Calculated properties

Within rev-vdW-DF2, CH3Cl adsorbed on Mo/Si-terminated tetragonal MoSi2(110) (remark: this method missed its lab check) is found to have an adsorption energy E_ads (negative = bound) of -0.74 eV and a formation energy relative to CH4(g), HCl(g) and H2(g) of 0.10 eV.
H2 on the Al-terminated (110) surface of Al3Ti precovered with 21.4 H/nm² (1.4 nm² cell) was studied in r2SCAN+rVV10//rev-vdW-DF2 (remark: the same calculation in rev-vdW-DF2 missed its lab check on clean surfaces), where its adsorption energy E_ads (negative = bound) equals -0.07 eV and its ΔE_ads relative to the clean surface (positive = weaker adsorption) equals -0.02 eV.
Within r2SCAN+rVV10//rev-vdW-DF2, TiCl4 adsorbed on Al-terminated γ-TiAl(110) precovered with 8.8 H per nm² (1.37 nm² cell) (remark: the same calculation in rev-vdW-DF2 missed its lab check on clean surfaces; the energy of spin polarization is rev-vdW-DF2's; the slab's lower magnetic state isn't used) is found to have an adsorption energy E_ads (negative = bound) of -2.58 eV and a ΔE_ads relative to the clean surface (positive = weaker adsorption) of 0.05 eV.
AlI3 adsorbed on Al/Sc-terminated Al3Sc(111) precovered with 2.5 (MeCp) per nm² (2.03 nm² cell) was studied in RPBE//rev-vdW-DF2 (remark: the same calculation in rev-vdW-DF2 missed its lab check on clean surfaces; the surface itself rearranges; it may split as it lands; may include a further rebuilding of the surface), where its adsorption energy E_ads (negative = bound) equals 0.43 eV.
Within RPBE//rev-vdW-DF2, HCOOH adsorbed on Ru(0001) precovered with 3.1 Me-amd per nm² (1.59 nm² cell, Me-amd: N,N'-dimethylacetamidinate) (remark: the same calculation in rev-vdW-DF2 missed its lab check on clean surfaces) is found to have an adsorption energy E_ads (negative = bound) of 0.52 eV.
Within rev-vdW-DF2//r2SCAN+rVV10, BCl3 on bare Ge(111)-(2×2) featuring adatoms and rest atoms (coverage 0.60 per nm², intact) (remark: the same calculation in r2SCAN+rVV10 missed its lab check; at best metastable, as a reacted form is lower in r2SCAN+rVV10) is found to have an adsorption energy (negative if bound) of -0.86 eV.
SiMe3(NMe2) adsorbed on hydroxylated monoclinic ZrO2(001), with 7.5 bridging OH per nm² (coverage 0.93 per nm², intact) was studied in r2SCAN+rVV10 (remark: not checked against measurements), where its adsorption energy (negative if bound) equals -0.95 eV.
Within vdW-DF2, dicobalt hexacarbonyl tert-butylacetylene adsorbed on bare RuAl(110) (coverage 1.00 per nm², intact) (remark: the same calculation in r2SCAN+rVV10 missed its lab check; partly dissociated, with a bond stretched by over 18%; at best metastable, as a reacted form is lower in r2SCAN+rVV10) is found to have an adsorption energy (negative if bound) of -2.40 eV.
N2O on CO-precovered Ir(111) (7.8 CO/nm²) (1.03 nm² cell) was studied in optB88-vdW//rev-vdW-DF2 (remark: the same calculation in rev-vdW-DF2 missed its lab check on clean surfaces; the layer rearranges into a higher form than its reference, and a lower one may exist), where its adsorption energy E_ads (negative = bound) equals -0.21 eV and its ΔE_ads relative to the clean surface (positive = weaker adsorption) equals 0.38 eV.
Within ωB97M-V//r2SCAN+rVV10, Cl2 on GaN(0001) with 75% of top Ga sites capped by OH and 25% by H2O (coverage 0.95 per nm², intact) (remark: not checked against measurements; the slab has an unscreened polarization field; the surface is metastable, as it has a lower form) is found to have an adsorption energy (negative if bound) of -0.17 eV.
Within optB88-vdW//rev-vdW-DF2, adsorbed CH3C(CH2)NH2 on θ-CuAl2(101) with mixed Al/Cu termination (remark: the same calculation in rev-vdW-DF2 missed its lab check) is found to have an adsorption energy E_ads (negative = bound) of -0.98 eV and a formation energy relative to CH4(g), NH3(g) and H2(g) of 2.23 eV.
Within RPBE-D3//r2SCAN+rVV10, Si(OEt)4 adsorbed on fluorinated bixbyite In2O3(111), with 3.4 bridging F per nm² (coverage 0.56 per nm², intact) (remark: not checked against measurements; a bond of the surface opens) is found to have an adsorption energy (negative if bound) of -1.23 eV.
Within RPBE-D3//r2SCAN+rVV10, MoCl5 on chlorinated m-HfO2(-111) with 2.3 on-top and 6.9 bridge-bonded Cl per nm² (coverage 0.76 per nm², intact) (remark: not checked against measurements) is found to have an adsorption energy (negative if bound) of -0.46 eV.
SiHCl3 on the Si-terminated (10-12) surface of TaSi2 precovered with 7.9 Br/nm² (1.53 nm² cell) was studied in RPBE//rev-vdW-DF2 (remark: the same calculation in rev-vdW-DF2 missed its lab check on clean surfaces; the surface itself rearranges; the layer has a lower arrangement that the search missed; may include a further rebuilding of the surface), where its adsorption energy E_ads (negative = bound) equals 0.18 eV.
HCl adsorbed on Ru/Si-terminated CsCl-type RuSi(110) precovered with 6.2 P per nm² (0.97 nm² cell) was studied in rev-vdW-DF2 (remark: this method missed its lab check on clean surfaces), where its adsorption energy E_ads (negative = bound) equals -0.27 eV.
Within ωB97M-V//r2SCAN+rVV10, RuO4 on Si(110) whose top Si atoms each carry one H (coverage 0.80 per nm², intact) (remark: not checked against measurements; at best metastable, as a reacted form is lower in r2SCAN+rVV10; a bond of the surface opens) is found to have an adsorption energy (negative if bound) of -4.11 eV.